First-principles data

| compound | symmetry | system | method | remark | base-10 logarithm of the equilibrium number of defects per lattice site at 400 °C in the stoichiometric compound | log10 of the equilibrium defect concentration per lattice site at 400 °C with 0.2 at.% excess Al | log10 of the equilibrium defect concentration per lattice site at 400 °C with 0.2 at.% excess Ta |
|---|---|---|---|---|---|---|---|
| TaAl$_3$ | I4/mmm | antisite Ta on the Al sublattice (Ta$_{Al}$), site of multiplicity 4 and symmetry -4m2, D022 structure | r2SCAN + dilute-defect thermodynamics with r2SCAN vibrations | not checked against measurements | -13.1 | -23.0 | -5.7 |